Computed values

C8H8HgN4S2 (space group Fdd2)
functional: r2SCAN+rVV10
mean Bader charge on mercury atoms: 0.83 e
mean Bader charge on carbon atoms: 0.42 e
mean Bader charge on nitrogen atoms: -1.31 e
mean Bader charge on hydrogen atoms: 0.06 e
mean Bader charge on sulfur atoms: 0.26 e

tetragonal SnPt6Ge (space group P4/mmm)
functional: HSE06
computed band gap Eg: 0.00 eV

GdAg3Br6 (space group C2)
functional: r2SCAN+rVV10
valence band edge splitting ΔEv between spin channels: 0.01 eV
CBM offset between the two spin channels: 0.35 eV

NaLi2AsS4 (space group I-42m)
functional: r2SCAN with spin–orbit coupling
energy separation of the spin-split valence bands: 20 meV
spin-splitting coefficient αVB: 0.14 eV Å
CB spin splitting: 0.00 meV

GaTiF6 (space group P-1)
functional: r2SCAN+U
second-order elastic constant C11: 64.7 GPa
second-order elastic constant C12: -20.3 GPa
second-order elastic constant C13: 25.0 GPa
second-order elastic constant C22: 69.4 GPa
second-order elastic constant C23: 34.3 GPa
second-order elastic constant C33: 112 GPa

orthorhombic MnAcCsSe3 (space group Cmcm)
functional: r2SCAN+rVV10 shifted to the HSE06 gap
photon energy at which the direct absorption coefficient reaches 1 μm⁻¹: 3.29 eV
computed onset–gap separation (E_onset − E_gap): 0.22 eV
photon energy at which the direct absorption coefficient reaches 10 μm⁻¹: 3.65 eV
α_direct at λ = 589 nm: 0.00 per μm
ideal solar cell efficiency for a 0.5 μm thick absorber with direct absorption only: 2.2 %

tetragonal LaSbS (space group P4/nmm)
functional: r2SCAN+rVV10
5d orbital population per La atom (occupied states): 1.9
4f orbital population per La atom (occupied states): 0.2
occupied La 4f band center relative to the Fermi level: -2.12 eV
5s orbital population per Sb atom (occupied states): 1.6
occupied Sb 5s band center relative to the Fermi level: -9.16 eV
5p orbital population per Sb atom (occupied states): 3.3

tetragonal SrBa4F10 (space group I4/m)
functional: r²SCAN
energy separation between the two highest valence bands: 0.00 eV

PdCuSn (space group I4mm)
functional: r²SCAN
density of states at the Fermi energy including spin-orbit interaction: 0.29 per eV per atom

Ti3Ni4Zn (space group R-3m)
functional: r²SCAN
plasma energy: 3.24 eV
root-mean-square Fermi velocity: 2.53 ×10⁵ m/s
resistivity–mean free path product (ρλ): 12.9 ×10⁻¹⁶ Ω m²
minimum plasma energy ħω_p: 3.00 eV
largest intraband plasma frequency: 3.36 eV
ρ × λ (best axis): 12.1 ×10⁻¹⁶ Ω m²

trigonal IrPtCoO6 (space group P-31c)
functional: r2SCAN+U
2p orbital population per O atom (occupied states): 4.8
occupied O 2p band center relative to the Fermi level: -4.08 eV

tetragonal In2PdRhLa (space group P4/nmm)
functional: r²SCAN
La-site Vzz: 0.13 ×10²¹ V/m²
ηQ(La): 0.00
La NQCC (absolute value): 0.668 MHz
max. NQR freq. (La): 0.143 MHz
Pd-site Vzz: -1.12 ×10²¹ V/m²
ηQ(Pd): 0.00

cubic FeLiRb2Cl6 (space group Fm-3m)
functional: r2SCAN+U
computed band gap Eg: 2.16 eV

monoclinic C20H10Cl2N2 (space group C2/c)
functional: r2SCAN+rVV10
3p orbital population per Cl atom (occupied states): 5.0
occupied Cl 3p band center relative to the valence band maximum: -3.78 eV

triclinic CeS2I2 (space group P-1)
functional: r2SCAN+rVV10
computed band gap Eg: 0.77 eV

monoclinic Sb2TeS2 (space group C2/m)
functional: r2SCAN+rVV10
crystal density: 4.79 g/cm³

tetragonal ZnZr8 (space group I4/mmm)
functional: r²SCAN
zirconium 4d density of states at the Fermi energy per eV per zirconium atom: 1.01
zinc 3d density of states at the Fermi energy per eV per zinc atom: 0.010

tetragonal ZnHgSe2 (space group I-42d)
functional: r2SCAN+rVV10 shifted to the HSE06 gap
n⊥c (λ = 589 nm): 3.01
refractive index along the c axis at 589 nm: 2.92

cubic CdNi4Dy (space group F-43m)
functional: r²SCAN
remark: 4f moments left out
d(log moment)/d(log volume): 5.44
B: 146 GPa

monoclinic C14H12CuN6NiO2 (space group C2/c)
functional: r2SCAN+rVV10
B/G ratio: 2.42
longitudinal wave velocity: 4.79 km s⁻¹
vt: 2.47 km s⁻¹
Debye-averaged speed of sound: 2.77 km s⁻¹
TD: 380 K
minimal lattice thermal conductivity (k_min): 1.2 W/m-K

tetragonal AuMo2Nb3 (space group P4/mmm)
functional: r²SCAN
g(EF): 0.93 per eV per atom

rhombohedral Ti8C4O3N (space group R-3m)
functional: r²SCAN
O-site Vzz: -0.40 ×10²¹ V/m²
ηQ(O): 0.90
O NQCC (absolute value): 0.245 MHz
max. NQR freq. (O): 0.066 MHz
N-site Vzz: -0.36 ×10²¹ V/m²
ηQ(N): 0.00

tetragonal Rh4LaAs3 (space group P4/mmm)
functional: r²SCAN
hyperbolic spectral bandwidth Δ(ħω): 0.00 eV
mean imaginary part of the interband dielectric function from 800 to 2500 nm: 38

Y4MgZnAl2 (space group R-3m)
functional: r²SCAN
shear modulus: 42.0 GPa
Young's modulus: 103 GPa
Poisson's ratio σ: 0.22
crystal density: 4.31 g/cm³
B: 61.7 GPa
elastic anisotropy (universal index): 1.3

RhO2 (space group Pa-3)
functional: r²SCAN
4d orbital population per Rh atom (occupied states): 7.0
occupied Rh 4d band center relative to the Fermi level: -3.41 eV
2p orbital population per O atom (occupied states): 4.8
occupied O 2p band center relative to the Fermi level: -4.54 eV

orthorhombic IrCo3 (space group Pmm2)
functional: r²SCAN
shear modulus: 93.9 GPa
Young's modulus: 248 GPa
Poisson's ratio σ: 0.32
crystal density: 13 g/cm³
B: 222 GPa
elastic anisotropy (universal index): 0.87

rhombohedral NiPtB2O6 (space group R-3)
functional: r2SCAN+U
effective hole mass parallel to the ab plane: 2.5 m₀
effective hole mass along the crystallographic c axis: 2.2 m₀

tetragonal NiZnCuF6 (space group P42nm)
functional: r2SCAN+U
V/N: 11.2 A^3/atom

orthorhombic Rh3Ti2Ge (space group Cmmm)
functional: r²SCAN
g(EF): 0.84 per eV per atom

triclinic C13H10CrO5S (space group P-1)
functional: r2SCAN+rVV10
Cr-site Vzz: 4.32 ×10²¹ V/m²
ηQ(Cr): 0.49
Cr NQCC (absolute value): 15.7 MHz
max. NQR freq. (Cr): 8.14 MHz
S-site Vzz: -20.7 ×10²¹ V/m²
ηQ(S): 0.67

monoclinic Pt2La3P4 (space group C2/m)
functional: r²SCAN
average Bader volume per La atom: 21.1 Å^3
average Bader volume per Pt atom: 23.3 Å^3
average Bader volume per P atom: 19.7 Å^3

trigonal RbUP2O8 (space group P-3m1)
functional: HSE06
computed band gap Eg: 3.94 eV